* GaLuNi₄ (F4̄3m): PET-OMat-S (machine-learned potential) bulk modulus 144 GPa
* As₄In₈P₃Sb (Pm): GGA-PBEsol bulk modulus 57 GPa
* NbNi5 (P-62m): GGA-PBEsol bulk modulus 233 GPa
* Al3P2As (Imm2): GGA-PBEsol bulk modulus 82 GPa
* AgLa₃Mg₂ (P4/mmm): GGA-PBEsol bulk modulus 42 GPa
* GaMgNi₂ (P4/mmm): r²SCAN bulk modulus 135 GPa
* Ti4NiGaC2 (P-6m2): HSE bulk modulus 170 GPa
* BaMgCu2 (R-3m): GGA-PBEsol bulk modulus 40 GPa
* Al₄BInP₆ (P3m1): SevenNet-0 (machine-learned potential) bulk modulus 80 GPa
* FH₂Li₃ (P3̄m1): PET-MAD-S 1.6 (machine-learned potential) bulk modulus 47 GPa
* Cl₄Sr (P1̄): GGA-PBEsol bulk modulus 9 GPa
* Cd₂MgS₂Te (P3m1): PET-OMAD-S (machine-learned potential) bulk modulus 49 GPa